Calculated properties

MgPdGa₃ in P2₁/c; r2SCAN meta-GGA; Pd–Ga nearest-neighbor distance: 2.56 Å; Mg–Pd nearest-neighbor distance: 2.68 Å
CaLa2GaO in P4/mmm; r2SCAN meta-GGA; ω_p: 3.03 eV; RMS Fermi velocity: 4.18 ×10⁵ m/s; figure of merit ρ_0λ: 23.9 ×10⁻¹⁶ Ω m²; lowest free-carrier plasma energy: 2.47 eV; largest principal plasma frequency: 3.27 eV; ρ_0λ along the best axis: 20.9 ×10⁻¹⁶ Ω m²